First-principles data

Q: What does scalar-relativistic r2SCAN give for a neutral He atom interacting with a neutral Ti atom in vacuum (lowest state found, φ defined by V(r) = (Z_1Z_2e²/4πε_0r)φ(r)) (remark: not checked against measurements)?
A: The screening function (0.05 Å apart) is 0.705, the screening function (0.07 Å apart) is 0.628, the screening function (0.1 Å apart) is 0.534, the screening function (0.125 Å apart) is 0.472, the screening function (0.15 Å apart) is 0.422 and the screening function (0.2 Å apart) is 0.345.

Task: estimate the ωB97M-V//ωB97X-D3(BJ) result for electron-impact ion-pair formation from gas-phase HOCH2CH2OH yielding rearranged CH2CH2OH⁺ and the OH⁻ anion (parent molecule: ethylene glycol) (remark: not checked against measurements).
Answer: thermochemical threshold energy at 0 K 8.63 eV

Task: estimate the optB88-vdW//r2SCAN+rVV10 result for the reaction O-[C4H12NSi]* + Ru(EtCp)2 → O-Ru(EtCp)* + [C4H12NSi]EtCp* (Ru(EtCp)2 = bis(ethylcyclopentadienyl)ruthenium) at a full inhibitor layer of bis(dimethylamino)dimethylsilane (bound by SiMe2(NMe2)2 + H* → SiC4H12N* + C2H7N; 2.0 per nm²), less one molecule per cell, on a-TiO2 with a surface OH coverage of 4.1 per nm² (1.46 nm² supercell) (remark: not checked against measurements; one patch of a glass that a learned potential made).
Answer: reaction energy (from the separated reactants to the adsorbed products) 1.51 eV

Q: What does r2SCAN meta-GGA give for a Zn atom (bonded to 4 O; 3.84 Å from the defect) at an O vacancy (charge +2; the missing O was bonded to 2 Ga and 1 Zn; nearest metals Zn at 1.8 Å, Ga at 2.2 Å, Ga at 2.3 Å, Zn at 2.9 Å and Zn at 3.4 Å) in amorphous form of InGaZnO4 (remark: not checked against measurements; a learned potential made the glass; without the cell's charged background, about 0.2 eV higher per unit of positive charge; with the core hole its sign may differ)?
A: The initial-state Zn 1s binding-energy shift (relative to its element's mean in the defect-free film) is -0.09 eV and the initial-state Zn 1s binding-energy shift (relative to the same atom without the defect) is -0.13 eV.

Q: What does r2SCAN+rVV10//rev-vdW-DF2 give for SiH adsorbed on Si-terminated Mo3Si(110) (remark: the same calculation in rev-vdW-DF2 missed its lab check; some starts fell apart, so it may be short-lived)?
A: The formation energy (against SiH4(g) and H2(g)) is -0.70 eV.

Task: estimate the r2SCAN+rVV10 result for one CO molecule in porous carbon-doped oxide (SiCOH) with a methyl-to-silicon ratio of 2:3 (Si27C18O45H54 supercell) (at the transition state in the bottleneck of one simulation cell, centered 2.93 Å from the nearest atom of the unperturbed glass, shortest contact C···H 2.85 Å) (remark: the glass is a bond-switching model; what the saddle joins is unconfirmed; a lower path may be missing; the top is approximate, as no saddle converged).
Answer: Bader charge of the molecule -0.01 e, bond length in the molecule 1.136 Å, largest displacement of an atom of the glass 0.15 Å and strain energy of the glass 0.00 eV

Task: estimate the rev-vdW-DF2 result for the reaction Ru(C6H6)(chd)* → Ru(cyclo[CCHCHCHCHCH])(chd)* + H* on Ru(0001) precovered with 3.8 CO per nm² (1.59 nm² cell, chd: 1,3-cyclohexadiene) (remark: this method missed its lab check on clean surfaces' barriers; the clean surface's cell may differ in width).
Answer: energy of the transition state less that on the clean surface, both relative to the gas -0.04 eV

Task: estimate the RPBE//r2SCAN+rVV10 result for the removal of one surface atom as MoF(g) on Mo(110)-(2×1)-O (0.5 ML, threefold hollow sites) after adsorption of 21.5 F atoms/nm² (1.12 nm² surface cell) (remark: not checked against measurements; a rebuilt layer, which a real surface needn't reach; an upper bound).
Answer: removal energy (at the easiest site found, with any ligands taken from the surface) 4.21 eV

Task: estimate the r2SCAN ΔSCF on HSE06 geometries result for a Ge atom (bonded to 3 O at 1.75 to 1.77 Å and 1 Ge at 2.43 Å; 0.2 Å into the amorphous GeO2 from the interface) in a stack of model structure 2 for the GeO2-on-Ge(001) system (remark: atoms' shifts narrowly missed their lab check; one small model of the interface; includes this model's interface dipole).
Answer: core-level Ge 2p binding-energy shift (relative to the mean line inside the Ge) 1.36 eV

Task: estimate the LAK on r2SCAN geometries result for an O atom (of a hydroxyl; neighbours Zn at 2.11 Å (which has 4 O), In at 2.28 Å (5 O), In at 2.48 Å (5 O); H at 0.982 Å; 0.98 Å from the defect) at interstitial H (charge +1; as a hydroxyl; nearest metals In at 2.5 Å, Zn at 2.7 Å, In at 2.8 Å, Ga at 2.9 Å and In at 3.1 Å) in amorphous 2:1:2 indium-gallium-zinc oxide (remark: such values missed their lab check; a learned potential made the glass).
Answer: quadrupole coupling C_Q of ¹⁷O -5.03 MHz and field-gradient asymmetry η 0.43

Q: What does TASK on r2SCAN geometries give for SnO2 (P42/mnm) at a substitutional Cl doping level of 8.6×10²⁰/cm³ (1.56% of O positions) (non-SOC calculation, ordered array of charge-neutral dopants, local symmetry C_2v, undoped lattice constants from r2SCAN) (remark: not checked against measurements; another form is close in energy, and other methods may prefer it)?
A: The number of free electrons per dopant is 1.

Task: estimate the scalar-relativistic ωB97M-V result for an isolated pair of neutral Cd and Bi atoms (lowest electronic state found, relative to the separate atoms) (remark: not checked against measurements).
Answer: interaction energy (0.9 Å apart) 545.8 eV, interaction energy (1 Å apart) 349.6 eV and interaction energy (1.1 Å apart) 226.1 eV

Task: estimate the HSE06 hybrid DFT result for an O vacancy with added H and F near the interface of amorphous Al2O3 on bixbyite In2O3(001) (0.0 Å into the bixbyite In2O3 from interface 1) (remark: one site in one model; not checked against measurements).
Answer: binding energy (positive if bound) relative to a free H atom and a free F atom (charge +2 before and after) 9.14 eV, binding energy (positive if bound) relative to a free H atom and a free F atom (charge 0 before and after) 7.21 eV, binding energy (positive if bound) relative to a free H atom and a free F atom (Fermi level at the VBM of bixbyite In2O3) 9.14 eV, binding energy (positive if bound) relative to a free H atom and a free F atom (Fermi level at mid-gap of bixbyite In2O3) 9.14 eV and binding energy (positive if bound) relative to a free H atom and a free F atom (Fermi level at the CBM of bixbyite In2O3) 8.54 eV

Task: estimate the DFT (PBEsol) result for titanium nitride (Fm-3m) (under uniaxial compression along [111], all other stress components relaxed).
Answer: true compressive stress (at 12% compressive strain) 52.7 GPa, true compressive stress (at 14% compressive strain) 60.0 GPa, true compressive stress (at 16% compressive strain) 65.9 GPa, true compressive stress (at 18% compressive strain) 69.4 GPa, true compressive stress (at 19.1% compressive strain) 69.8 GPa and true compressive stress (at 20% compressive strain) 69.8 GPa

Q: What does rev-vdW-DF2//r2SCAN+rVV10 give for the reaction [C4H10O3Si]H* + HfCl4 → [C4H10O3Si]HfCl3* + HCl at a full inhibitor layer of butyltrihydroxysilane (bound by Si(nBu)(OH)3 → SiC4H11O3* + ½ H2; 5.4 per nm²), less one molecule per cell, on clean tungsten (110) surface (1.48 nm² supercell) (remark: not checked against measurements; from a constrained structure, not a true saddle; the reference layer relaxed to a lower form)?
A: The transition-state energy (relative to the separated reactants) is 0.42 eV and the activation barrier (from the adsorbed state) is 0.74 eV.

Task: estimate the r2SCAN meta-GGA result for an O atom (bonded to 3 In and 1 Zn at 1.94 to 2.26 Å) in amorphous indium zinc oxide with an atomic In:Zn ratio of 2:1 (defect-free, melt-quenched sample 1) (remark: such values missed their lab check; a learned potential made the glass).
Answer: quadrupole coupling C_Q of ¹⁷O 2.72 MHz and field-gradient asymmetry η 0.13